First-principles data

Within r2SCAN+rVV10, Pb2TiO5 (space group #62) is found to have a calculated E_gap of 1.29 eV.

Within DFT-r2SCAN, Li23Mg6V3N16 (space group #217) is found to have a calculated E_gap of 0.00 eV.

Within DFT-HSE06, Al2WO6 (space group #162) is found to have a calculated E_gap of 3.80 eV.

Within r2SCAN+rVV10, K2HgSn (space group P63/mmc) (remark: without spin-orbit coupling) is found to have a calculated E_gap of 0.00 eV.

Within DFT-r2SCAN, CuSiO (space group #21) is found to have a calculated E_gap of 0.00 eV.

Sr2MnAuTe2F3 (space group R-3m) was studied in DFT-HSE06, where its calculated E_gap equals 1.56 eV.

CaMo (space group #11) was studied in DFT-r2SCAN, where its calculated E_gap equals 0.00 eV.

CsPbBSe3 (space group #198) was studied in DFT-HSE06, where its calculated E_gap equals 3.01 eV.

Within DFT-r2SCAN, Fe3RhAl4 (space group #123) is found to have a calculated E_gap of 0.00 eV.

Sr2Pb (space group #62) was studied in DFT-HSE06, where its calculated E_gap equals 0.26 eV.

Within DFT-r2SCAN, MgPt3O4 (space group #65) is found to have a calculated E_gap of 0.00 eV.

PrNiGe3 (space group #65) was studied in DFT-r2SCAN (remark: 4f levels left out), where its calculated E_gap equals 0.00 eV.

FeIn2Te4 (space group #164) was studied in DFT-HSE06, where its calculated E_gap equals 0.62 eV.

Within DFT-r2SCAN, NbWCo2 (space group #2) is found to have a calculated E_gap of 0.00 eV.

DyZr3N2 (space group Pmma) was studied in DFT-r2SCAN (remark: 4f levels left out), where its calculated E_gap equals 0.00 eV.

NH4CrCl3 (space group Cc) was studied in HSE06+D3, where its calculated E_gap equals 2.81 eV.

Within DFT-HSE06, GdPaO4 (space group R-3m) is found to have a calculated E_gap of 4.99 eV.

Within HSE06+D3, WOI2 (space group #2) is found to have a calculated E_gap of 0.00 eV.

Within r2SCAN+rVV10, NiBSb2 (space group #65) is found to have a calculated E_gap of 0.00 eV.

Within r2SCAN+rVV10, ZrSbAs (space group #63) is found to have a calculated E_gap of 0.00 eV.

Within DFT-HSE06, Cs3SI (space group #62) is found to have a calculated E_gap of 2.74 eV.

NbMnAuSnSi (space group #6) was studied in DFT-r2SCAN, where its calculated E_gap equals 0.00 eV.

MnGeS3 (space group #194) was studied in r2SCAN+rVV10, where its calculated E_gap equals 0.00 eV.

Within DFT-r2SCAN, NbSnSb (space group #69) is found to have a calculated E_gap of 0.00 eV.